{"formula": "NbTa₂C₃", "sg": "Cmcm, #63", "case": "(0 0 1) face, 6.7 Å film", "xc": "GGA-PBEsol", "density of states within about 0.2 eV of the Fermi level [states/eV per atom]": 0.356}
{"formula": "Al₄AuPd", "case": "(101) surface slab, about 14 Å thick ({111} on the underlying cubic axes)", "xc": "GGA-PBEsol", "remark": "doubtful", "density of states within about 0.2 eV of the Fermi level [states/eV per atom]": 0.432}
{"formula": "AlZn₂Y₃Mg₃", "sg": "P6̄2m, #189", "case": "(101̄0) face, 19.7 Å film", "xc": "r²SCAN", "density of states within about 0.2 eV of the Fermi level [states/eV per atom]": 0.706}
{"formula": "Pt₃Ti", "sg": "I4/mmm, #139", "case": "(1 0 0) face, 7.8 Å film", "xc": "HSE", "density of states within about 0.2 eV of the Fermi level [states/eV per atom]": 0.464}
{"formula": "RhIrBaB₂", "sg": "I4̄m2, #119", "case": "(1 0 0) face, 3.9 Å film", "xc": "r²SCAN+SOC", "remark": "doubtful", "density of states within about 0.2 eV of the Fermi level [states/eV per atom]": 0.537}
{"formula": "Ru₂LaGeN", "sg": "Cmcm, #63", "case": "(1 0 0) face, 7.9 Å film", "xc": "r²SCAN", "density of states within about 0.2 eV of the Fermi level [states/eV per atom]": 0.703}
{"formula": "InCu₂", "sg": "Cmcm, #63", "case": "(0 0 1) face, 8.5 Å film", "xc": "r²SCAN+D4", "density of states within about 0.2 eV of the Fermi level [states/eV per atom]": 0.371}
{"formula": "Cu₇Pd₃", "sg": "C2/m, #12", "xc": "HISS", "density of states within about 0.2 eV of the Fermi level [states/eV per atom]": 0.183}
{"formula": "AlCu₂", "sg": "P3̄m1, #164", "case": "(101̄0) face, 3.6 Å film", "xc": "r²SCAN", "density of states within about 0.2 eV of the Fermi level [states/eV per atom]": 0.525}
{"formula": "ZnNiRuSc", "sg": "F4̄3m, #216", "xc": "HSE", "density of states within about 0.2 eV of the Fermi level [states/eV per atom]": 0.419, "mean Fermi velocity [10⁵ m/s]": 6.577}
{"formula": "GaTi₃", "sg": "Pmmn, #59", "xc": "r²SCAN+rVV10+SOC", "density of states within about 0.2 eV of the Fermi level [states/eV per atom]": 0.760}
{"formula": "Mo₃W₂Ta₃", "sg": "Immm, #71", "case": "(1 0 0) face, 4.8 Å film", "xc": "HSE", "density of states within about 0.2 eV of the Fermi level [states/eV per atom]": 0.752}